Simulation summary

HfSSe, 2D sheet by WC (remark: doubtful) → valence band maximum below the vacuum level 5.96 eV
Al2SeS, sheet, on the lattice of Ga2SeS by PBEsol → valence band maximum below the vacuum level 5.96 eV
GeSb2Te4, 2D sheet, +1% biaxial strain in its plane by PBE (remark: doubtful) → valence band maximum below the vacuum level 4.64 eV
LaLuGeI2, 2D sheet by HSE06@PBE (remark: doubtful) → valence band maximum below the vacuum level 4.64 eV
PtSSe, 2D sheet by HSE06@PBE (remark: doubtful) → valence band maximum below the vacuum level 6.60 eV
Sc2Se2Te, sheet by HSE06 (remark: doubtful) → valence band maximum below the vacuum level 5.78 eV
HfSe2, 2D sheet by PBE+SOC → valence band maximum below the vacuum level 5.23 eV
WSSe, 2D sheet, -1.6% biaxial strain in its plane by PBE0@PBE (remark: doubtful) → valence band maximum below the vacuum level 6.32 eV
HfTe2, 2D sheet by HSEsol → valence band maximum below the vacuum level 4.84 eV
WPCl, sheet, +2% biaxial strain in its plane by rSCAN (remark: doubtful) → valence band maximum below the vacuum level 6.45 eV
Hf2ZrTi2S10, 2D sheet by r²SCAN+rVV10 → valence band maximum below the vacuum level 6.40 eV
Sb2SeTe2, 2D sheet, +2% uniaxial strain along a shortest lattice vector by PBE → valence band maximum below the vacuum level 5.06 eV
SnSe, sheet, +2.4% biaxial strain in its plane by r²SCAN → valence band maximum below the vacuum level 5.00 eV
SnPt2SSe5, sheet, +0.5% uniaxial strain in its plane, at right angles to a shortest lattice vector by PBEsol (remark: doubtful) → valence band maximum below the vacuum level 5.59 eV
ZnSeO4, 2D sheet by PBE → valence band maximum below the vacuum level 7.94 eV
BiAsSTe2, 2D sheet, on the lattice of BiSbSTe2 by PBEsol+D3(BJ) (remark: doubtful) → valence band maximum below the vacuum level 5.31 eV